[rev-vdW-DF2] SiHCl3 adsorbed on Cl-precovered (8.9 nm⁻²) Si-terminated Mo3Si(110), 1.35 nm² cell: longest intra-adsorbate Cl-Si bond length = 2.05 Å, Si–H bond distance in the adsorbate = 1.48 Å
[rev-vdW-DF2] SiCl4 adsorbate on the Si termination of NiSi2(111) with an existing CO adlayer (7.8 CO nm⁻²), 1.15 nm² cell (remark: an adsorbed state may be short-lived; the layer has a lower arrangement that the search missed; the layer is metastable): longest intra-adsorbate Cl-Si bond length = 2.04 Å